- orthorhombic AlF$_{5}$Zn in #71: r²SCAN + SOC VB spin splitting 0.00 meV, coefficient α of the SOC-induced valence-band spin splitting 0.00 eV Å, conduction-band spin splitting 0.00 meV, coefficient α of the linear-in-k spin splitting in the conduction band 0.00 eV Å
- stannite Cu2ZnGeS4 in I-42m: r²SCAN + SOC VB spin splitting 0.00 meV, coefficient α of the SOC-induced valence-band spin splitting 0.07 eV Å, conduction-band spin splitting 0.00 meV, coefficient α of the linear-in-k spin splitting in the conduction band 0.12 eV Å